1. Ca2SnSe4 (Cmmm), neutral Se vacancy (V_Se) (4-fold site), supercell size: 28 atoms: r²SCAN mean outward relaxation of the nearest neighbours around the defect 0.147 Å, largest displacement magnitude among host-lattice atoms 0.475 Å
2. ZrPd5Ag2(100) slab (I4/mmm), 8.1 Å thin film: EV93 DOS near E_F (about ±0.2 eV) 0.298 states/eV per atom